formula  symmetry  functional  remark  energy of mixing from V2O3 and Ti2O3 in the R-3c structure [meV/atom]
VTiO3  R3c  AM05  not the ground state; doubtful: it includes the strain energy of another functional's geometry  3.282